DFT results

Compound, System, Functional, Remark, "Ga 1s binding energy shift without final-state effects, relative to the Ga average in the defect-free film [eV]", Initial-state ΔBE(Ga 1s) vs. the same atom without the defect [eV]
low-density a-InGaZnO4 model with ρ = 5.53 g·cm⁻³, "Ga atom (bonded to 4 O; 3.83 Å from the defect) at interstitial H (charge +1; as a hydroxyl; nearest metals In at 2.5 Å, Zn at 2.6 Å, Zn at 2.8 Å, Ga at 2.9 Å and Zn at 3.2 Å)", r²SCAN, "not checked against measurements; a learned potential made the glass; without the cell's charged background, about 0.2 eV higher per unit of positive charge; with the core hole its sign may differ", -0.19, 0.17